Computed values

hybrid DFT (HSE06) gives La3AlPo6 in Cmc21 a calculated band-gap energy of 1.46 eV.
DFT (r2SCAN) gives the (131) surface of Co₅Pt in Cmmm a surface energy γ of 2.13 J m-2.
r2SCAN+rVV10 predicts that FO₃Re in P2/c has a ΔEf of -1.86 eV/atom.
the Bethe-Salpeter equation for an X-ray absorption spectrum (on r2SCAN's bands) predicts that FNO₄S in R3m has a Bethe–Salpeter N 1s photoabsorption cross section at the lowest-energy peak of 16.83 Mb.
r2SCAN+rVV10 gives the (0001) surface of TlYSe2 in R-3m a surface energy γ of 0.33 J m-2.
DFT (r2SCAN) predicts that N₂Ti in P6̄m2 has a ΔEf of -0.80 eV/atom.
HSEsol gives As₄HgSi₂Zn in P222₁ a ΔEf of -0.17 eV/atom.
hybrid DFT (HSE06) gives Au₃CuO₆ in P1 a calculated band-gap energy of 1.87 eV.